Computed values

Formula; Space group; Method; Result
As2 La3 O4 Rh2; I4/mmm; DFT-r2SCAN; bulk modulus 76 GPa
Ca1 Sn1 Te2; C2/m; HSE06, on the structure from r²SCAN+rVV10; electronic permittivity in HSE06 12.54
Ba1 Li1 N1; P4_2/mmc; r²SCAN+rVV10; "density 4.31 g/cm³; energy above competing phases 54 meV/atom; cohesive energy 3.41 eV/atom; states at Fermi level 0.05 per eV per atom"
S1 Se8; C2; DFT-r2SCAN; "shear modulus 7 GPa; Young's modulus 18 GPa"